DFT results

- tetragonal Pt₂YZn (space group No. 123): hybrid DFT (HSE06) density of electronic states g(E) within roughly 0.2 eV on either side of the Fermi level 0.367 states/eV per atom, mean Fermi speed 7.270 10⁵ m/s, arithmetic mean of the Voigt and Reuss shear moduli 35.78 GPa, Young's modulus (Voigt–Reuss–Hill average) 98.68 GPa, second-order elastic constant C11 172.4 GPa, second-order elastic constant C12 107.7 GPa
- A15 Cr₃Ge, -1.5% biaxial strain in the (111) plane: DFT-LDA density of electronic states g(E) within roughly 0.2 eV on either side of the Fermi level 0.748 states/eV per atom
- trigonal MoNbSeTe₃ (space group No. 156), -1.5% biaxial strain in the (0001) plane: rMGGAC (remark: doubtful: the run may have ended in a false, metastable or unconverged electronic or spin state) density of electronic states g(E) within roughly 0.2 eV on either side of the Fermi level 0.539 states/eV per atom, max. atomic spin moment ms 0.007 μ_B
- orthorhombic MoRu (space group No. 51): hybrid DFT (HSE06) density of electronic states g(E) within roughly 0.2 eV on either side of the Fermi level 0.851 states/eV per atom, mean Fermi speed 4.272 10⁵ m/s
- MgAg3 (space group Pmmm): HISS density of electronic states g(E) within roughly 0.2 eV on either side of the Fermi level 0.236 states/eV per atom, mean Fermi speed 12.49 10⁵ m/s
- Ir2CuPtAl4 (space group C222): hybrid DFT (HSE06) density of electronic states g(E) within roughly 0.2 eV on either side of the Fermi level 0.244 states/eV per atom
- cubic AlPt₂ (space group No. 225): hybrid DFT (HSE06) density of electronic states g(E) within roughly 0.2 eV on either side of the Fermi level 0.254 states/eV per atom, mean Fermi speed 11.26 10⁵ m/s
- trigonal BaCu₂MgSi₂ (space group No. 164): DFT (r2SCAN) density of electronic states g(E) within roughly 0.2 eV on either side of the Fermi level 0.459 states/eV per atom, isotropically averaged Drude plasma energy 4.567 eV, ab-plane unscreened plasma frequency 4.945 eV, Drude ħω_p (c-axis component) 3.698 eV, ρ0λ averaged over transport directions 14.23 10⁻¹⁶ Ω m², ρλ perpendicular to the c-axis 12.52 10⁻¹⁶ Ω m²
- ω-Zr: MS2 density of electronic states g(E) within roughly 0.2 eV on either side of the Fermi level 0.935 states/eV per atom, mean Fermi speed 3.301 10⁵ m/s
- tetragonal Al₄Co₃Cu (space group No. 123): DFT (r2SCAN) density of electronic states g(E) within roughly 0.2 eV on either side of the Fermi level 0.355 states/eV per atom
- orthorhombic CuMg₃Zn₂ (space group No. 65): hybrid DFT (HSE06) density of electronic states g(E) within roughly 0.2 eV on either side of the Fermi level 0.251 states/eV per atom
- NiAuIn2 (space group P4/mmm), at 10 GPa: DFT (PBEsol) density of electronic states g(E) within roughly 0.2 eV on either side of the Fermi level 0.272 states/eV per atom, mean Fermi speed 10.33 10⁵ m/s
- Ge3Si2C (space group P3m1), +2.4% biaxial strain in the (11-20) plane: GFN1-xTB (tight binding) density of electronic states g(E) within roughly 0.2 eV on either side of the Fermi level 0.162 states/eV per atom, strain energy Es 5.329 meV/atom, direction-averaged in-plane stress σip (positive for tension) 1.592 GPa
- tetragonal AlPPt₅ (space group No. 123): DFT (PBEsol) density of electronic states g(E) within roughly 0.2 eV on either side of the Fermi level 0.146 states/eV per atom
- orthorhombic RuTi₅ (space group No. 65), +2% uniaxial strain along [100]: DFT (r2SCAN) density of electronic states g(E) within roughly 0.2 eV on either side of the Fermi level 1.129 states/eV per atom, strain energy Es 3.614 meV/atom, tension-positive uniaxial stress 3.621 GPa
- trigonal C₅Si₄Ta (space group No. 156): r2SCAN+SOC density of electronic states g(E) within roughly 0.2 eV on either side of the Fermi level 0.251 states/eV per atom
- hexagonal AuCaGe (space group No. 194), on the lattice of CaPtGe: DFT (PBEsol) density of electronic states g(E) within roughly 0.2 eV on either side of the Fermi level 0.644 states/eV per atom, isotropically averaged Drude plasma energy 5.417 eV, ab-plane unscreened plasma frequency 5.208 eV, Drude ħω_p (c-axis component) 5.811 eV, ρ0λ averaged over transport directions 10.91 10⁻¹⁶ Ω m², ρλ perpendicular to the c-axis 12.95 10⁻¹⁶ Ω m²
- orthorhombic CPbSi₄ (space group No. 44), -3.6% uniaxial strain along [010]: DFT (PBEsol) density of electronic states g(E) within roughly 0.2 eV on either side of the Fermi level 0.281 states/eV per atom, strain energy Es 9.999 meV/atom, tension-positive uniaxial stress -4.829 GPa
- orthorhombic CaLaPdZn₂ (space group No. 44): hybrid DFT (HSE06) density of electronic states g(E) within roughly 0.2 eV on either side of the Fermi level 0.613 states/eV per atom, arithmetic mean of the Voigt and Reuss shear moduli 19.31 GPa, Young's modulus (Voigt–Reuss–Hill average) 51.69 GPa, ν (Hill average) 0.339, vL (polycrystal) 3.637 km s⁻¹, polycrystalline shear wave velocity 1.797 km s⁻¹
- Si4C3Ge (space group Pmm2), +2% biaxial strain in the (001) plane: DFT (r2SCAN) density of electronic states g(E) within roughly 0.2 eV on either side of the Fermi level 0.090 states/eV per atom, direction-averaged in-plane stress σip (positive for tension) 5.161 GPa
- W2CoCu (space group Pmm2): DFT-LDA density of electronic states g(E) within roughly 0.2 eV on either side of the Fermi level 0.797 states/eV per atom, mean Fermi speed 3.346 10⁵ m/s
- tetragonal In₃SbSe₂ (space group No. 139), +0.8% uniaxial strain along [110]: DFT (PBEsol) density of electronic states g(E) within roughly 0.2 eV on either side of the Fermi level 0.331 states/eV per atom, strain energy Es 0.433 meV/atom, tension-positive uniaxial stress 0.678 GPa
- tetragonal Ge₂Ni₂PdV (space group No. 99): DFT (r2SCAN) density of electronic states g(E) within roughly 0.2 eV on either side of the Fermi level 0.864 states/eV per atom
- orthorhombic HfPt₂TiW₂ (space group No. 44): optB86b-vdW density of electronic states g(E) within roughly 0.2 eV on either side of the Fermi level 1.060 states/eV per atom
- orthorhombic Ni₅Sn (space group No. 65): hybrid DFT (HSE06) density of electronic states g(E) within roughly 0.2 eV on either side of the Fermi level 0.709 states/eV per atom
- 2H-S₂Ta (space group No. 194), +3% uniaxial strain along [1-100], other dimensions held: HSE06+D3(BJ) density of electronic states g(E) within roughly 0.2 eV on either side of the Fermi level 0.625 states/eV per atom, strain energy Es 10.99 meV/atom, tension-positive uniaxial stress 6.563 GPa
- tetragonal AgMoNi₂ (space group No. 119), on the lattice of MoRuNi2: BEEF-vdW density of electronic states g(E) within roughly 0.2 eV on either side of the Fermi level 1.145 states/eV per atom, mean Fermi speed 2.179 10⁵ m/s, max. atomic spin moment ms 0.000 μ_B
- triclinic AgF₆Sn (space group No. 2): TASK density of electronic states g(E) within roughly 0.2 eV on either side of the Fermi level 0.604 states/eV per atom
- tetragonal Al₃Co₂Ni (space group No. 123): DFT-LDA density of electronic states g(E) within roughly 0.2 eV on either side of the Fermi level 0.561 states/eV per atom
- orthorhombic AsNbPTa (space group No. 25), -3% biaxial strain in the (001) plane, other dimensions held: HSE12s density of electronic states g(E) within roughly 0.2 eV on either side of the Fermi level 0.094 states/eV per atom, strain energy Es 51.54 meV/atom, direction-averaged in-plane stress σip (positive for tension) -17.95 GPa
- tetragonal PPdSr (space group No. 109), -1.5% uniaxial strain along [100], other dimensions held: DFT (PBEsol) density of electronic states g(E) within roughly 0.2 eV on either side of the Fermi level 0.417 states/eV per atom, strain energy Es 1.903 meV/atom, tension-positive uniaxial stress -1.953 GPa
- gamma'-MoC (space group P63/mmc), at 4 GPa: DFT-LDA density of electronic states g(E) within roughly 0.2 eV on either side of the Fermi level 0.349 states/eV per atom